Calculated properties

## a-InGaZnO₄ (cooling rate 3 K/ps), Ga atom (bonded to 4 O; 3.44 Å from the defect) at an O vacancy (charge 0; the missing O was bonded to 2 In and 1 Ga; nearest metals Ga at 1.5 Å, In at 1.8 Å, In at 2.4 Å, Zn at 3.2 Å and Zn at 3.2 Å)
DFT-r2SCAN results
remark: such values missed their lab check; a learned potential made the glass; the sign means little, as η is near 1
⁷¹Ga NMR quadrupolar coupling parameter C_Q: 15.4 MHz
EFG asymmetry parameter η: 0.99